Calculated properties

Calculations on BaLuCuFeO5 in P4mm with r²SCAN+U yield a density of 7.43 g/cm³.
With r²SCAN+rVV10, we obtain for the potassium tantalum niobium oxide KTa2NbO8 in Cmcm a density of 5.78 g/cm³ and a cohesive energy of 6.90 eV/atom.
Calculations on anti-bixbyite Be3P2 with diffusion Monte Carlo on cohesion (with LDA's fixed nodes) yield a cohesive energy by diffusion Monte Carlo of 3.63 eV per atom.
With DFT-r2SCAN, we obtain for LuZrRu6B in F-43m a formation energy of -0.28 eV per atom.
Calculations on the actinium chloride AcCl3 in P6_3/m with r²SCAN+rVV10 yield a shear modulus of 17 GPa and a Young's modulus of 43 GPa.
With DFT-r2SCAN, we obtain for the yttrium nickel silicide YNi2Si in P6_3/mmc a net magnetic moment of 0.00 μB per atom.
Calculations on cubic Na3SbSe4 with DFT-HSE06 yield a bulk modulus in HSE06 of 20 GPa, a shear modulus in HSE06 of 4 GPa and a Young's modulus in HSE06 of 13 GPa.
Calculations on NiSeCl in Pmmn with r²SCAN+rVV10 yield a density of 5.00 g/cm³, an energy above competing phases of 117 meV/atom, a cohesive energy of 3.60 eV/atom and a states at Fermi level of 0.32 per eV per atom.
With r²SCAN with spin-orbit coupling, we obtain for intermetallic Cs2Ra2Pt3 in I2_13 a valley splitting of the valence edge in r2SCAN of 0.000 meV.
With an optimally tuned hybrid (PBE-based, with a spin-orbit correction), we obtain for the magnesium aluminum selenide MgAl2Se4 in R-3m a theoretical excess of the least direct gap over the band gap, by the optimally tuned hybrid of 0.00 eV.
With DFT-PBE, we obtain for Cr3N2H in R-3m a volume of 7.7 Å³ per atom.
Calculations on intermetallic YCoNi4 in P6/mmm with DFT-r2SCAN yield a formation energy of -0.24 eV per atom.